Calculated properties

At the HSE06+D3(BJ) level, Sn2N2BrI (Pmm2, #25) shows a calculated energy gap of 1.9 eV. At the evGW0@r2SCAN level, Ge2H8N2 (P21/c) (at 2 GPa) shows a calculated energy gap of 5.1 eV. At the DFT (r2SCAN) level, Ti2W5 (C2/m) (-1.6% uniaxial strain along [010]) shows a calculated energy gap of 0.0 eV. According to hybrid DFT (HSE06), Co8BC3 (C2/m, #12) (spins ferromagnetic) has a calculated energy gap of 0.0 eV. At the PBE0 level, aluminum gallium tantalum oxide (AlGaTa2O8) (Cm, #8) shows a calculated energy gap of 6.4 eV. Experiment gives unstrained AgAlSe2 (chalcopyrite, I-42d) a band gap of 2.55 eV. According to DFT (PBEsol), AgAlSe2 (P-4m2) (+3% biaxial strain in the (001) plane) has a calculated energy gap of 0.5 eV. Experimentally, unstrained Ca2Nb2O7 (phase not stated) has a band gap of 4.3 eV (powder). According to rSCAN, calcium niobium oxide (Ca2Nb2O7) (C2/m, #12) (+2% biaxial strain in the (001) plane) has a calculated energy gap of 4.4 eV. At the TASK level, BeCd3SeTe3 (Amm2, #38) shows a calculated energy gap of 2.2 eV.